Within AM05, the (11-20) surface plane of wurtzite aluminum nitride (7.8 Å film) is found to have a surface energy of 2.5 J/m2.
Within HSE06@PBE, the (100) surface plane of Bi1 Li1 Se1 Te1 (Pmn21) (8.9 Å film) is found to have an electron affinity (EA) of 4.1 eV.